Simulation summary

1. Sn-substituted Pca2₁ ZrO$_{2}$, 18.8% of cation sites, cell relaxed to zero stress, single Zr$_{26}$Sn$_{6}$O$_{64}$ SQS, lowest-energy polarization inversion path found with no imposed uniformity, 32 f.u.: PBEsol (remark: not checked against measurements) ferroelectric switching barrier 26.5 meV per formula unit
2. dehydrated amorphous SiO$_{2}$ surface exposing strained silicon atoms and bearing 1.4 free OH groups per square nanometer, surface Si atom (bonded to 4 O, and to O of the adsorbate; 1.5 Å below the adsorbate-free surface's top heavy atom) beside intact adsorbed CF3COOH, surface concentration Γ = 0.69 nm⁻²: HSE06 ΔSCF on r2SCAN+rVV10 geometries (remark: its lab check passed, but had no case like this; one small patch, and a learned potential made the glass; the surface is metastable, as it has a lower form; at best metastable, as a reacted form is lower) BE(Si 2p3/2) relative to E$_{vac}$ of the surface prior to adsorption (single-line experimental calibration) 109.58 eV, Si 2p3/2 binding energy shift relative to the substrate peak 0.73 eV
3. BN (space group F-43m), coherent twin boundary on (111), a rotation twin, under 2% compressive biaxial strain in the plane, repeated every 36 Å: r2SCAN (remark: not checked against measurements; a shift away from the gap comes only from the repetition) theoretical band-gap shrinkage -0.048 eV, valence band maximum relative to that of the perfect crystal 0.013 eV, ΔE$_{c}$ relative to the perfect crystal (positive = higher in energy) 0.061 eV
4. CsCl-type TiRu, at the r2SCAN equilibrium geometry: r2SCAN+SOC G/A (ballistic) across (001) 0.454 ×10¹⁵ S/m², G/A (ballistic) across (110) 0.447 ×10¹⁵ S/m², G/A (ballistic) across (111) 0.451 ×10¹⁵ S/m²
5. CoSi(s) growth from Co(CO)$_{4}$ and SiH$_{2}$Cl$_{2}$ vapors with 4 CO and 2 HCl as gaseous by-products per formula unit: rev-vdW-DF2 (remark: this method missed its lab check, putting depositions too far uphill) ΔE$_{rxn}$ (electronic) 2.56 eV, thermodynamic driving force as ΔG of reaction at 200 °C, each gas at 1 bar -0.07 eV, thermodynamic driving force as ΔG of reaction at 300 °C, each gas at 1 bar -0.58 eV, thermodynamic driving force as ΔG of reaction at 400 °C, each gas at 1 bar -1.07 eV
6. insertion Al(CH$_{3}$)$_{3}$(g) + SiF$_{2}$(g) → Al(SiF$_{2}$CH$_{3}$)(CH$_{3}$)$_{2}$(g): r2SCAN-D4//ωB97X-D3(BJ) heat of reaction ΔH at 298 K -149.2 kJ/mol
7. F-terminated β-Ga$_{2}$O$_{3}$(010) (11.6 F/nm²), reaction Ga(acac)3* → Ga vacancy + Ga(acac)3(g) at a top Ga atom (originally bonded to 3 F and 2 O), 1.37 nm² supercell: ωB97M-V//r2SCAN+rVV10 (remark: not checked against measurements; a state may be metastable; crowded by its periodic images; the surface is metastable, as it has a lower form) energy to desorb the etch product 4.69 eV
8. HF$_{2}$⁻-induced Si–O bond scission in Si(CH$_{3}$)(OH)$_{2}$–OSi(OH)$_{3}$ (low-k OSG cluster model) in aqueous solution, with 3 extra explicit water molecules and 1 M etchant, via an associative route: B3LYP-D4/C-PCM (remark: this method missed its lab check) increase in Gibbs energy at 25 °C across the pair of points setting the barrier in ωB97M-V 44.7 kJ/mol